{"compound": "4H-silicon carbide", "system": "interstitial F adjacent to Sc substituting for Si (F(i)–Sc(Si)), 4H polytype, charge -1, spin 1/2, on the quasi-cubic site of Si, about C1 symmetry, nucleus: C with 3 Si at 1.81 to 1.92 Å and 1 Sc at 2.26 Å, with the most spin", "method": "r²SCAN on HSE06 geometries", "remark": "this charge is never the stable one", "integrated spin magnetization in the atom's Voronoi volume [electrons]": 0.578}
{"compound": "H interstitial near the m-ZrO2(001)/a-SiO2 interface", "system": "distance 0.7 Å into a-SiO2 from interface 1, bonding: 1 O (charge +1), 1 Si (charge -1), EF = VBM of m-ZrO2, referenced to H2 molecules", "method": "DFT-HSE06", "remark": "one site in one model; its depth differs with its charge; not checked against measurements", "defect formation energy E_f for q = +1 [eV]": -3.99}
{"compound": "bixbyite yttrium(III) oxide", "system": "interstitial Fe (Fe(i)), in the lowest-energy configuration along its migration path", "method": "DFT-HSE06", "remark": "a rival form or path lies close; the supercell may bias an open shell's anisotropy; not checked against measurements", "lowest eigenvalue of the elastic dipole tensor in charge state 0 (positive for lattice expansion) [eV]": 6.5, "middle principal value of the elastic dipole tensor Pij at q = 0 (positive = expands the crystal) [eV]": 6.5, "largest eigenvalue of the defect force-dipole tensor at charge 0 (positive when the defect expands the lattice) [eV]": 7.4}
{"compound": "aqueous Si-N scission with the HF/H3O⁺ pair as the etchant (Si(NH2)3-N(CH3)SiH3 cluster for SiCN)", "system": "associative mechanism, 3 additional explicit waters, preformed etchant complex at 1 mol/L", "method": "PBE0-D3(BJ)/SMD//B3LYP-D4", "remark": "this method missed its lab check", "ΔG (separated reactants → TS4, Si–F bond forms, T = 25 °C) [kJ/mol]": -73.7, "ΔG_IM4 relative to the sum of the isolated reactants (adduct, T = 25 °C) [kJ/mol]": -145.9, "ΔG_TS6 relative to the separated reactants, H-transfer step, 25 °C [kJ/mol]": -115.4, "Gibbs free energy of intermediate 6 (adduct) relative to the separated reactants at 25 °C [kJ/mol]": -120.0, "Gibbs free energy of TS7 relative to separated reactants (Si–N cleavage, 25 °C) [kJ/mol]": -102.7}
{"compound": "α-cristobalite SiO2(101) surface with 4.9 single silanol groups/nm²", "system": "reaction O-Si(SiCl3)Cl2* + iPrOH → O-Si(SiCl3)Cl(OiPr)* + HCl (co-reactant's ligand exchange; following O-H* + Si2Cl6 → O-Si(SiCl3)Cl2* + HCl; the grafted Si is bonded to one O of the surface; SiCl3 = trichlorosilyl), cell area 1.63 nm²", "method": "r²SCAN+rVV10", "highest occupied level of the slab relative to the vacuum level before the reaction [eV]": -7.78, "slab ε_LUMO referenced to the vacuum level (before reaction) [eV]": -1.76, "change in outward dipole moment per cell from the initial surface to the transition state [e Å]": 0.05, "Hirshfeld atomic charge q of the Si reaction center at the transition state [e]": 0.37}
{"compound": "aqueous conversion of [Zr(C7H4O3)(H2O)6]²⁺ (square antiprismatic, singlet, ligand bound by 1 carboxyl O and 1 phenolic O) to [Zr(C7H5O3)(OH)(H2O)5]²⁺ (dodecahedral, singlet, ligand bound by 2 carboxyl O, protonated at phenolic O)", "system": "balanced by liquid water; ligand, in any protonation state: salicylate", "method": "ωB97M-V/SMD//B3LYP-D4 with no outer waters", "remark": "not checked against measurements", "standard Gibbs free energy change at 25 °C [kJ/mol]": 7.1}
{"compound": "aluminum nitride (AlN)", "system": "interstitial N adjacent to Y substituting for Al (N(i)–Y(Al)), charge +1, spin 1, about C1 symmetry, nucleus: Y with 6 N at 2.14 to 2.64 Å, part of the defect, 2.31 Å from the atom with the most spin", "method": "DD-PBE0 on HSE06 geometries", "integrated spin magnetization in the atom's Voronoi volume [electrons]": 0.047}
{"compound": "the product complex of the gas-phase protolysis Ru(CH3)Cp(CO)2 + CH3OH → Ru(CH3O)(CH3)(CO)2 + CpH", "system": "singlet", "method": "r²SCAN-D4//ωB97X-D3(BJ)", "remark": "not checked against measurements", "enthalpy at 298 K with respect to the infinitely separated reactants [kJ/mol]": 77.8}
{"compound": "Nd-doped polar orthorhombic ZrO2 (Pca2₁) with Nd on 6.25% of cation sites and charge-compensating vacancies on 1.56% of O sites", "system": "(111) film, -2% biaxial strain, Zr30Nd2O63 SQS cell, homogeneous polarization switching via the tetragonal phase", "method": "DFT-PBEsol", "remark": "not checked against measurements", "ferroelectric switching energy barrier [meV per formula unit]": 40.5, "energy difference between the reversed and initial states at fixed dopant positions [meV per formula unit]": 32.6, "Ps along c (ΔP/2) [μC/cm²]": 47.0}
{"compound": "Ru(CH2C(CH)CH2)(CO)3* on Al–Ru-terminated RuAl(110)", "method": "r²SCAN+rVV10//rev-vdW-DF2", "remark": "the same calculation in rev-vdW-DF2 missed its lab check; a ligand is bound by another atom than usual; the slab's lower magnetic state isn't used", "ΔE_form (ref. Ru(s), CH4(g), H2O(g), H2(g)) [eV]": 6.94}
{"compound": "Be atom dissolved interstitially in amorphous Ni55W45", "system": "relaxed from the largest voids, site-averaged", "method": "PBEsol on r²SCAN geometries", "remark": "the same calculation in r2SCAN missed its lab check; a learned potential made the glass; single hops understate the barrier to diffusion", "Em of the easiest single hop [eV]": 1.27}
{"compound": "the gas-phase dissociative electron attachment e⁻ + Si(NiPr2) → Si⁻ + NiPr2", "method": "CCSD(T)//ωB97X-D3(BJ)", "remark": "not checked against measurements", "0 K thermochemical limit for the reaction [eV]": 2.48}
{"compound": "surface reaction SiH3Cl* → SiH2Cl* + H* on silicon-terminated CoSi2(111) precovered with 3.6 CO/nm²", "system": "supercell area of 1.12 nm²", "method": "rev-vdW-DF2", "remark": "this method missed its lab check on clean surfaces' barriers; DFT didn't follow the whole path", "intrinsic activation energy of the surface step, from the adsorbed reactant [eV]": 0.83, "reverse Ea relative to isolated adsorbed products [eV]": 1.27, "apparent activation barrier, referenced to the gas-phase reactant [eV]": 0.45}
{"compound": "hydroxylated wurtzite-phase ZnO(10-10) carrying 3.0 terminal and 3.0 bridging OH with 3.0 co-adsorbed H2O per nm²", "system": "reacted Hf(NMe2)4 (turned into C8H25HfN4 (with H from the slab, on O)), surface coverage 0.75 nm⁻²", "method": "r²SCAN on r²SCAN+rVV10 geometries", "remark": "other products may be lower", "vacuum-level shift upon adsorption (vs. the adsorbate-free surface) [eV]": -0.30}
{"compound": "h-boron nitride", "system": "vacant N site adjacent to C substituting for N (Va(N)–C(N)), at the measured lattice, charge +1, spin 1/2, about Cs symmetry, nucleus: N with 3 B at 1.44 to 1.45 Å, 2.58 Å from the atom with the most spin", "method": "DFT-HSE06", "isotropic ¹⁴N hfcc [MHz]": 0.71, "¹⁴N anisotropic hyperfine constant b (A∥ = a + 2b) [MHz]": 1.31, "¹⁴N quadrupole coupling constant e²qQ/h [MHz]": -0.20, "η": 0.40, "integrated spin magnetization in the atom's Voronoi volume [electrons]": 0.025, "s-projected spin magnetization within the atom's PAW sphere [electrons]": 0.001}
{"compound": "Ga2O3 with an amorphous structure", "system": "O atom (neighbours Ga at 1.76 Å (which has 4 O), Ga at 1.78 Å (4 O)), defect-free quenched configuration #5, spectral broadening 1 eV, measured ZnO peak used as the energy calibration standard", "method": "LAK with a full core hole on r²SCAN geometries", "remark": "such values missed their lab check; a learned potential made the glass", "X-ray absorption onset E_onset at the O K edge (0.25 Mb criterion) [eV]": 531.61, "spectral centroid Ec of the oxygen K-edge absorption in the range 528 to 548 eV [eV]": 538.30, "O K-edge XAS peak position (1st of 2 peaks) [eV]": 534.4, "E_peak (O K-edge XAS, 2nd of 2 peaks) [eV]": 541.8}
{"compound": "amorphous In-Ga-Zn-O (In:Ga:Zn = 1:1:4)", "system": "O atom (bonded to 1 Ga and 3 Zn; 3.37 Å from the defect) at an O vacancy (charge +2; the missing O was bonded to 1 Ga and 3 Zn; nearest metals Ga at 1.8 Å, Zn at 2.0 Å, Zn at 2.3 Å, Zn at 2.5 Å and Ga at 2.9 Å)", "method": "DFT-r2SCAN", "remark": "not checked against measurements; a learned potential made the glass; without the cell's charged background, about 0.2 eV higher per unit of positive charge; with the core hole its sign may differ", "initial-state O 1s core-level binding energy shift relative to the O average in the defect-free film [eV]": 0.82, "defect-induced initial-state shift in the O 1s binding energy of the same atom [eV]": 0.20}
{"compound": "CH2OH on CO/Ir(111) at a precoverage of 7.8 CO/nm²", "system": "supercell area of 1.03 nm²", "method": "optB88-vdW//rev-vdW-DF2", "remark": "the same calculation in rev-vdW-DF2 missed its lab check on clean surfaces; the layer rearranges into a higher form than its reference, and a lower one may exist", "formation energy referenced to gas-phase CH4, H2O and H2 [eV]": 1.14, "adsorption energy relative to that on the clean surface (positive = destabilized) [eV]": 0.40}
{"compound": "V_Ga near the interface of Al2O3 with the (110) face of In0.5Ga0.5As", "system": "depth 9.1 Å in In0.5Ga0.5As from interface 2, the lower (110) In0.5Ga0.5As face in contact with Al2O3, bonded to 4 As", "method": "DFT-HSE06", "remark": "one site in one model; the defect moves or rebonds away from this site", "integrated spin density in charge state +3 [μ_B]": 0.00, "closest As–As distance across the vacancy at charge +3 [Å]": 2.46}
{"compound": "the reaction SiH2I2* → SiH2I* + I* on Ni/Si-terminated NiSi(111) precovered with 6.9 Cl per nm²", "system": "1.16 nm² cell", "method": "harmonic transition-state theory on optB88-vdW//rev-vdW-DF2", "remark": "the same calculation in rev-vdW-DF2 missed its lab check on clean surfaces' barriers; it may split as it lands; the barrier may be too low, as DFT didn't follow the whole path", "decadic logarithm of the forward rate coefficient in s⁻¹ at 200 °C": -2.2, "decadic logarithm of the forward rate coefficient in s⁻¹ at 300 °C": 0.4, "decadic logarithm of the forward rate coefficient in s⁻¹ at 400 °C": 2.2}
{"compound": "interstitial H in the near-interface region of the Al2O3/As-terminated GaAs(001) system", "system": "interface 2: Al2O3/bottom GaAs(001) face, termination: As, depth into GaAs: 1.0 Å, bonded neighbors: 1 As (charge +1), 1 As (charge -1)", "method": "DFT-HSE06", "remark": "one site in one model; a metastable level; this method missed its lab check", "ε(0/-1) − E_VBM, GaAs [eV]": 0.55, "conduction band minimum of GaAs minus the (0/-1) charge transition level [eV]": 0.70, "thermodynamic charge-state transition energy (0/-1) measured from the valence band top of amorphous Al2O3 [eV]": 4.19, "separation between the amorphous Al2O3 conduction-band edge and the 0/-1 trap level, EC − Et [eV]": 1.25}
{"compound": "reaction of Al(C2H5)2(OH) with H2O to form Al(C2H5)(OH)2 and C2H6 in the gas phase", "method": "ωB97M-V//ωB97X-D3(BJ)", "remark": "this method missed its lab check on activation energies", "ΔH‡ (298 K, singlet path, vs. separated reactants) [kJ/mol]": -12.1}
{"compound": "SiO2 model cluster SiF3-OSiF3 at the second intermediate of its silicon–oxygen bond cleavage by H3PO4 in aqueous medium", "system": "3 further explicit waters, etchant at 1 mol/L, associative path; at this point: adduct", "method": "ωB97M-V/SMD//B3LYP-D4", "Wiberg bond index of the Si–O bond to the leaving group": 0.55, "IAO net charge q(Si) of the central atom [e]": 1.96, "IAO charge q(O) of the leaving atom [e]": -1.02}
{"compound": "interstitial B at the coincidence interface of Si-terminated CoSi2(111) with N-terminated wurtzite AlN(000-1)", "system": "one solute atom per 1.10 nm², matched at 9:13 surface cells, rotated by 13.9°, AlN strained by 0.7% and 0.7%", "method": "DFT-r2SCAN", "remark": "not checked against measurements; an idealized interface, with no sites tried inside the AlN; it's nearly two separate defects in one place; may depend strongly on the coverage", "segregation energy from its most stable form, which pushes one Co off its site into an interstice, in bulk CoSi2 (negative if bound) (most stable site) [eV]": -1.03}